First-principles data

Formula & Symmetry & System & Method & Remark & Result \\
\hline
ordered AlSe0.5S0.5 & - & two-dimensional crystal & r2SCAN+D3(BJ) & - & formation energy -0.9 eV/atom \\
As1 Bi1 Se2 Te1 & - & two-dimensional crystal & DFT (LDA) & - & formation energy -0.2 eV/atom \\
W4S4Se3Te & Pm & - & GFN1-xTB (tight binding) & doubtful: it relaxed to a cell whose proportions differ from the given one's by over 8% & electron effective mass 0.60 m_e \\
Co2 Ge1 Pd2 Si3 & #6 & - & DFT-PBEsol & - & density 7.661 g/cm³; mean distance to the nearest neighbour 2.311 Å; lattice constant a 5.359 Å; lattice constant b 3.257 Å; lattice constant c 6.056 Å; β of the conventional cell 90.38 ° \\